Computed values

triclinic ordered Sn0.4375Si0.0625Ge0.5 (space group P1, #1), point defect Si_Ge⁰ (site 1 of 8), supercell of 32 atoms by r²SCAN => computed gap between the highest occupied and lowest unoccupied levels 0.000 eV
(10-10) trigonal HfNi3Zn2 surface (space group P-3m1, #164), 7.2-Å-thick slab by r²SCAN => surface formation energy 2.01 J/m2
Co2Pd3Ni4 (space group C2/m), (110) surface, 10.2 Å film by r²SCAN => surface formation energy 2.15 J/m2
hexagonal ScRuGa (space group P-62m, #189), point defect Sc_Ru⁰, supercell of 27 atoms by rev-vdW-DF2 => electronic DOS in a window of about ±0.4 eV centered on the Fermi energy 0.602 states/eV per atom
(101) tetragonal Sr2SbBr surface (space group I4_1/amd, #141), 11.6-Å-thick slab by r²SCAN => ionization potential (IP) 3.06 eV
(001) monoclinic CaMgTaN3 surface (space group P2_1/m, #11), 7.7-Å-thick slab by HSE => mean nearest-neighbour distance 2.099 Å, separation of the film's two opposite outermost atomic planes 6.970 Å, shortest interatomic distance d_min 1.931 Å
trigonal In2Se (diindium selenide) (space group P-3m1, #164), (11-20) slab, 8.1-Å-thick slab by rMS-RPBEl => work function 3.76 eV
orthorhombic Pb7HgTe8 (space group Pmmm, #47) by HSE => computed widest gap in the density of states around E_F 0.430 eV, computed gap between the highest occupied and lowest unoccupied levels 0.430 eV
triclinic Sr3In7Ga4 (space group P-1, #2), point defect Hg_In (5-fold site), 1 of 14 replaced by r2SCAN+SOC (remark: doubtful: it includes the strain energy of another functional's geometry) => ΔE_sub -0.11 eV
perovskite calcium ferrate(IV) (space group Pnma, #62), (100) slab, 5.3-Å-thick slab by r2SCAN+SOC => net magnetic moment μ 0.80 μB/atom
monoclinic ordered Cd0.5Zn0.5S0.8Se0.2 (space group Cm, #8), point defect V_Se⁰ (site 2 of 2), 40-atom simulation cell, with respect to the elemental phases by r2SCAN+D3(BJ) (remark: doubtful: it includes the strain energy of another functional's geometry) => formation enthalpy 3.35 eV
B8 baria, point defect Lu_Ba, 1 of 18 replaced by r²SCAN (remark: doubtful) => ΔE_sub -0.31 eV
rhombohedral Sc2Ir3Sn2 (space group R3m, #160), point defect Sc_Sn⁰ (7-fold site), supercell of 28 atoms by HSE => electronic DOS in a window of about ±0.4 eV centered on the Fermi energy 0.314 states/eV per atom
MoInO4 (space group Cmmm), (010) surface, 6.8 Å film by PET-OMat-S (machine-learned potential) => surface formation energy 0.50 J/m2
orthorhombic ordered Cd0.4Zn0.6S0.4Se0.6 (space group Imm2, #44), point defect In_Zn (next to 2 S and 2 Se), 1 of 9 replaced by PET-OMat-S (machine-learned potential) => ΔE_sub 0.92 eV
tetragonal LaIr2Ge2 (space group P4/nmm, #129), point defect V_Ge⁰ (4-fold site), supercell of 30 atoms by optB88-vdW => electronic DOS in a window of about ±0.4 eV centered on the Fermi energy 0.553 states/eV per atom